hexagonal NbB$_2$(0001) on monoclinic As$_2$Te$_3$(100) was studied in r2SCAN+rVV10 (remark: this method failed a lab check: work of separation), where its W$_{sep}$ equals 3.15 J/m². Within r2SCAN+rVV10, trigonal BaMg$_2$Bi$_2$(0001) on rhombohedral MoS$_2$(0001) is found to have a W$_{sep}$ of 0.457 J/m², a closest atomic contact across the interface of 2.75 Å and a potential step due to the interface dipole of -0.553 eV.